First-principles data

Within HSE06 on r²SCAN geometries, an In atom (with a share of the trapped electrons; neighbours O at 2.05, 2.17, 2.19 and 2.40 Å; nearest metal In at 2.94 Å; 1.55 Å from the defect) at an O vacancy (charge 0; the missing O was bonded to 2 In and 1 Zn; nearest metals In at 1.5 Å, In at 1.9 Å, Zn at 2.1 Å, Zn at 3.6 Å and In at 3.6 Å) in amorphous oxide of In and Zn in the atomic ratio 2:1 (remark: such values missed their lab check, which had only other elements; a learned potential made the glass; includes a lasting rearrangement of the glass) is found to have a ¹¹⁵In quadrupolar coupling constant C_Q of -235 MHz and a η_Q of 0.20.
Within LAK on r²SCAN geometries, GaSb (F-43m) with Cd on 6.25% of the Ga sites (1.1×10²¹ cm⁻³) (periodic array of neutral dopants, at the undoped r2SCAN+rVV10 lattice, no spin-orbit coupling) (remark: not checked against measurements) is found to have an Ω_cell × rms hole–dopant matrix element M_kk′ for k and k′ 0.73 Å⁻¹ apart at 0.32 eV from the band edge of 110 eV Å³.
Bi on Ge's site next to P on Ge's site in diamond-cubic Ge [Fd-3m] (at the measured lattice, charge +1, spin 1/2, about Cs symmetry, nucleus: Ge with 4 Ge at 2.44 to 2.45 Å, 5.95 Å from the atom with the most spin, mean of 2 alike) was studied in HSE06 (remark: this charge is never the stable one; the isotropic part lacks core polarization), where its ⁷³Ge A-tensor principal component with the smallest absolute value equals -11.8 MHz, its ⁷³Ge A-tensor principal component (second largest in magnitude) equals -12.0 MHz and its germanium-73 hyperfine interaction along the principal axis of strongest coupling equals -13.0 MHz.
interstitial H in amorphous In-Si-O with an In/Si atomic ratio of 5/1 (q = +1, H attached to an O that binds In at 2.11 Å, 2.26 Å and 2.33 Å, with the second-nearest O 1.59 Å from H) was studied in r2SCAN (remark: a learned potential made the glass; this method's wavenumbers just missed their lab check), where its harmonic O–H bond-stretching wavenumber equals 2769 cm⁻¹, its bond length d(O-H) equals 1.014 angstrom and its Bader atomic charge of H equals 0.61 e.
polar Pca2₁ HfO₂ containing Al on 12.5% of cation sites together with compensating O-site vacancies on 3.12% of O sites (epitaxial constraint: polar phase (111), biaxial strain 0%, orientation of lowest energy for this phase, 1 SQS, Hf₂₈Al₄O₆₂) was studied in r²SCAN+rVV10, where its average effective coordination number of Al equals 5.0, its d_mean(Al), bond length equals 1.886 angstrom, its average effective coordination number of Hf equals 6.4, its d_mean(Hf), bond length equals 2.112 angstrom, its average effective coordination number of O equals 3.1 and its d_mean(O), bond length equals 2.077 angstrom.
The ligand transfer F* + TiCl4 → Cl* + TiFCl3, which hands Cl to a top Al atom (originally bonded to 6 F; already with 2 Cl in place of as many F) on α-AlF₃(011̄2), six-coordinated site (1.92 nm² supercell) was studied in ωB97M-V//r²SCAN+rVV10 (remark: not checked against measurements; the ligand ends on another atom), where its reaction energy at infinite separation of both reactants and products equals 0.08 eV.
Within r2SCAN, Be_Al-Ti_Al in 2H-AlN (charge 0, atom: N with 1 Ti at 1.88 Å, 2 Al at 1.89 Å and 1 Be at 1.93 Å, 1.9 Å from the defect) is found to have a ground-state Bader charge of N of -2.05 e and a Bader charge difference Δq of N (defective minus pristine crystal) of 0.35 e.
Rh(acac)3 adsorbed on Rh(211) precovered with 5.6 CO per nm² (1.78 nm² cell, acac: acetylacetonate) was studied in rev-vdW-DF2, where its d_min(C–Rh), adsorbate C to surface Rh equals 2.15 angstrom, its d_min(O–Rh), adsorbate O to surface Rh equals 2.16 angstrom, its largest C-C bond length inside the adsorbate equals 1.50 angstrom, its maximum Rh-O bond length within the adsorbate equals 2.03 angstrom and its maximum C-O bond length within the adsorbate equals 1.37 angstrom.
the second transition state in the aqueous cleavage of the Si-H bond of Si(SiH3)2F-H (a cluster model of silicon) by NH2O⁻ (3 further explicit waters, etchant at 1 mol/L, associative path; at this point: Si-O forms) was studied in ωB97M-V/SMD//B3LYP-D4, where its WBI of the Si–H bond to the leaving group equals 0.78, its IAO-derived charge of the silicon center equals 0.95 e, its charge of the departing H atom in the intrinsic atomic orbital basis equals -0.26 e and its Wiberg bond index (WBI) for the incipient Si–O bond equals 0.10.
Within PBEsol ΔSCF on r²SCAN+rVV10 geometries, a C atom (bonded to 3 H and Al; one of 2 alike) of intact adsorbed AlMe2(OiPr) on β-Si3N4(0001) with 6.0 F and 6.0 NH per nm² (coverage 0.67 per nm²) (remark: not checked against measurements; at best metastable, as a reacted form is lower) is found to have a C 1s CLS (reference: C bonded to 3 H and Al in AlMe2(OiPr) gas) of -1.23 eV.
Within PW6B95-D3(BJ)//ωB97X-D3(BJ), the gas-phase ligand exchange NbH3Cp2 + AlCl3 → NbH2Cp2Cl + AlHCl2 (remark: not checked against measurements) is found to have an enthalpy change from reactants to products at 298 K of 61.7 kJ mol⁻¹.
the reaction Ru(CH2CHCHCH2)(PhEt)* → Ru(cyclo[C(CH2CH2)CHCHCHCHCH])(CH2CHCHCH2)* + H* on Ru(10-15) precovered with 5.9 O per nm² (1.69 nm² cell, PhEt: ethylbenzene) was studied in RPBE//rev-vdW-DF2 (remark: the layer rearranges into a higher form than its reference, and a lower one may exist; the search may have missed a lower arrangement of the layer), where its E_a from the adsorbed reactant equals 1.09 eV and its transition-state energy relative to the gas-phase reactant equals 1.04 eV.